Calculations on B2 CoTi (Pm-3m, No. 221) with PBE (remark: doubtful) yield a spin polarisation near the Fermi level of 35.71 %.

Calculations on orthorhombic Fe3Co2 (Fmmm, No. 69) (+2.25% biaxial strain in the (001) plane) with PBEsol yield a spin polarisation near the Fermi level of -45.78 %, a largest spin moment on one atom of 2.477 μB and a mean in-plane stress, positive in tension of 7.002 GPa.

With TPSS, we obtain for trigonal Ti3Cr3C2N4 (P3m1, No. 156) a spin polarisation near the Fermi level of 21.60 %.

With PBE, we obtain for a 2D sheet of VSnSe4 (+1% uniaxial strain in its plane, at right angles to a shortest lattice vector) (remark: doubtful) a spin polarisation near the Fermi level of 49.22 % and a largest spin moment on one atom of 0.846 μB.

Calculations on hexagonal MgCo2 (P6_3/mmc, No. 194) (spins alternating (11-20) planes) with LDA yield a spin polarisation near the Fermi level of -13.12 %, a largest spin moment on one atom of 0.325 μB and an energy relative to the ferromagnetic start of 14.25 meV per Co atom.

Calculations on orthorhombic Mn2PAs (Pmn2_1, No. 31) with PBEsol yield a spin polarisation near the Fermi level of -49.21 % and a largest spin moment on one atom of 1.526 μB.

With rev-vdW-DF2, we obtain for monoclinic CuP2VSe6 (C2, No. 5) a spin polarisation near the Fermi level of 94.61 % and a largest spin moment on one atom of 1.931 μB.

Calculations on Sc2RuFeO6 (R3) with PBE (remark: doubtful) yield a spin polarisation near the Fermi level of 45.68 %.

With WC, we obtain for hexagonal CrSn2 (P6_422, No. 181) (remark: not the ground state; doubtful) a spin polarisation near the Fermi level of 8.43 %.

Calculations on tetragonal HfVO4 (I-4m2, No. 119) (-1% biaxial strain in the (001) plane) with PBE yield a spin polarisation near the Fermi level of 98.69 %, a largest spin moment on one atom of 1.030 μB, an energy relative to the unstrained cell of 2.308 meV/atom and a mean in-plane stress, positive in tension of -2.767 GPa.

Calculations on hexagonal La2MoN2O2 (P-6m2, No. 187) with PBEsol (remark: doubtful) yield a spin polarisation near the Fermi level of -18.91 %.

With r2SCAN, we obtain for orthorhombic TiVO4 (Pnc2, No. 30) (-2% uniaxial strain along [001]) a spin polarisation near the Fermi level of 99.96 %.